Calculated properties

[PBEsol] strontium titanate (SrTiO3) (space group R-3c): ΔEf = -3.3 eV/atom; vs measured: SrTiO3 (cubic, Pm-3m): formation enthalpy -1684 kJ/mol
[r²SCAN+rVV10] HfSn3S4Se4 (space group Pm): ΔEf = -0.8 eV/atom
[PBEsol] CaCo7O12 (space group Im-3) (remark: not the ground state): ΔEf = -1.3 eV/atom
[HSE06] LiSc2NbO6 (space group P21/c): ΔEf = -3.1 eV/atom
[PBEsol] Li2TeF6 (space group P-31c): ΔEf = -2.4 eV/atom
[LDA] Sr3RuFe2O9 (space group P-3m1) (remark: doubtful: it includes the strain energy of another functional's geometry): ΔEf = -2.3 eV/atom
[r2SCAN] Zr6AuSn (space group Pm-3): ΔEf = -0.4 eV/atom
[r2SCAN] InAl5P5Sb (space group Cm): ΔEf = -0.6 eV/atom
[MACE-MPA-0 (machine-learned potential)] HfNiSi3 (space group P2/m): ΔEf = -0.5 eV/atom
[SevenNet-l3i5 (machine-learned potential)] Hf5MoCo4 (space group P4/mmm): ΔEf = -0.4 eV/atom
[PBEsol] Cd6SeTe5 (space group P3m1): ΔEf = -0.4 eV/atom
[r2SCAN] Sr2Rh2Ni (space group Immm) (remark: doubtful: it includes the strain energy of another functional's geometry): ΔEf = -0.2 eV/atom
[rMS-RPBEl] C7H7NO2S4 (space group P21/c) (remark: doubtful: it includes the strain energy of another functional's geometry): ΔEf = -0.1 eV/atom
[MACE-MPA-0 (machine-learned potential)] Sn2Sb2Te3S2 (space group Cm): ΔEf = -0.2 eV/atom
[PET-OMat-S (machine-learned potential)] HfZrTi6Ge4 (space group Amm2): ΔEf = -0.6 eV/atom
[HSE06] Nb2FeZn (space group P4/mmm) (remark: doubtful: it includes the strain energy of another functional's geometry): ΔEf = 0.3 eV/atom